Nb3MoCo3 (space group P6mm) | r2SCAN (remark: doubtful) | ΔH_mix relative to Mo4Co3 (P6/mmm) and Nb4Co3 (P6/mmm): -41.53 meV/atom